- thermal ALD recipe for Ru on Ru(10-11) (pulse order: (EtC6H5)Ru(1,3-chd), O2), doses: 10 Pa for 2 s then 100 Pa for 10 s, with 5 s purges, PhEt: ethylbenzene, chd: 1,3-cyclohexadiene: a mean-field microkinetic model on RPBE//rev-vdW-DF2 (worse than guessing on published processes) (remark: this model missed its lab check; the model has no sink for the precursor's carbon, so any that stays limits growth; saturation is unsure, as dense layers rebuild the surface; no growth of Ru, with solid RuO2 favoured; that may be false, as this functional puts deposition too far uphill) net Ru deposition per ALD cycle at 100 °C 0.00 atoms/nm², net Ru deposition per ALD cycle at 200 °C 0.0051 atoms/nm²